Computed values

Calculations on TiVO4 (Amm2) with r²SCAN+U yield a calculated band gap of 1.00 eV. With HSE06 hybrid DFT, we obtain for Mn2W2O9 (Pmmn) a calculated band gap of 1.90 eV. With HSE06 hybrid DFT, we obtain for YCuO2 (P4/mmm) a calculated band gap of 0.00 eV. Experimentally, YCuO2 (phase not stated) has an optical gap of 3.5 eV. With HSE06 hybrid DFT, we obtain for MoBO3 (No. 167) a calculated band gap of 3.09 eV. With r2SCAN meta-GGA, we obtain for ErFe4B (P6/mmm) (remark: 4f levels left out) a calculated band gap of 0.00 eV. Calculations on GeSi2O6 (C2) with DD-r²SCANH with spin-orbit coupling yield a calculated band gap of 9.39 eV. Calculations on rhombohedral Zn$_5$FeScO$_8$ (R3m, no. 160) with r²SCAN+U yield a calculated band gap of 1.74 eV. With r²SCAN+U, we obtain for Ca4NiO5 (P-3m1) a calculated band gap of 3.75 eV. With r2SCAN meta-GGA, we obtain for Nb7Ge (C2/m) a calculated band gap of 0.00 eV. With r2SCAN meta-GGA, we obtain for Ba(BF4)F (P21) a calculated band gap of 8.73 eV. Calculations on hexagonal FeGa$_2$Al$_6$ (P$\bar{6}$2m, no. 189) with r2SCAN meta-GGA yield a calculated band gap of 0.00 eV. With r2SCAN meta-GGA, we obtain for tetragonal NaVS$_2$ (I$\bar{4}$2d, no. 122) a calculated band gap of 0.00 eV. Calculations on monoclinic LiAlH$_4$ (P2$_1$/c, no. 14) with HSE06 hybrid DFT yield a calculated band gap of 4.70 eV. Calculations on O'-form P$_2$O$_5$ with DD-RSH-CAM yield a calculated band gap of 10.28 eV. When P2O5 (amorphous) is measured, the optical gap is 8.6 eV (UV absorption edge). Calculations on Ca2Al5F19 (C2/m) with r2SCAN meta-GGA yield a calculated band gap of 7.90 eV. With r²SCAN+rVV10, we obtain for monoclinic Ta$_2$SiO$_7$ (C2, no. 5) a calculated band gap of 3.54 eV. Calculations on trigonal InZr$_3$F$_{13}$ (P$\bar{3}$m1, no. 164) with HSE06 hybrid DFT yield a calculated band gap of 4.34 eV. Calculations on orthorhombic PdGeS$_3$ (Pmma, no. 51) with HSE06 with spin-orbit coupling yield a calculated band gap of 1.87 eV. With r²SCANh, we obtain for triclinic Mg$_2$Al$_4$ZrSiN$_8$ (P1, no. 1) a calculated band gap of 4.45 eV. With r²SCANh, we obtain for NbO2 (P-1) a calculated band gap of 0.75 eV. Experimentally, NbO2 (I41/a) has a band gap of 0.88 eV. Calculations on TiVF6 (Fm-3m) with HSE06 hybrid DFT yield a calculated band gap of 1.26 eV. Calculations on monoclinic Na$_{15}$Sn$_4$IO$_{18}$F$_2$ (P2, no. 3) (start: HSE06) with GW (G0W0@HSE06) yield a calculated band gap of 3.54 eV. Calculations on tetragonal PbCu$_2$PtO$_4$ (I4mm, no. 107) with r²SCAN+U (remark: without spin-orbit coupling) yield a calculated band gap of 0.09 eV. With HSE06 hybrid DFT, we obtain for rhombohedral SrNi$_6$PtAl$_6$O$_{18}$ (R$\bar{3}$, no. 148) a calculated band gap of 3.56 eV. Calculations on Mg2Cr5C3 (R3m) with r2SCAN meta-GGA yield a calculated band gap of 0.00 eV. Calculations on TaNb4Fe4As4 (I4/m) with r2SCAN meta-GGA yield a calculated band gap of 0.00 eV. Calculations on tetragonal Si$_3$O$_4$N$_2$H$_2$ (I$\bar{4}$2m, no. 121) with HSE06 hybrid DFT yield a calculated band gap of 6.41 eV. Calculations on tetragonal TiMnSb (P4/nmm, no. 129) with r2SCAN meta-GGA yield a calculated band gap of 0.00 eV. With HSE06 hybrid DFT, we obtain for orthorhombic YMoO$_3$ (Pnma, no. 62) a calculated band gap of 2.67 eV. Calculations on monoclinic YInTiO$_5$ (C2/c, no. 15) with r2SCAN meta-GGA yield a calculated band gap of 3.09 eV. Calculations on monoclinic Ra$_3$SrSi$_2$O$_8$ (C2/c, no. 15) with r2SCAN meta-GGA yield a calculated band gap of 4.79 eV. With DD-r²SCANH, we obtain for tetragonal AlPO$_4$ (P$\bar{4}$m2, no. 115) a calculated band gap of 9.57 eV. In experiments on AlPO4 (phase not stated), the optical gap is 8.1 eV.